{"compound": "orthorhombic ordered Ti₂TaMo₀.₅W₀.₅Si₄", "space_group": "Amm2", "method": "PBE", "remark": "doubtful: it includes the strain energy of another functional's geometry", "energy of mixing from Ti2TaMoSi4 and Ti2TaWSi4 in the Pmm2 structure [meV/atom]": -0.353}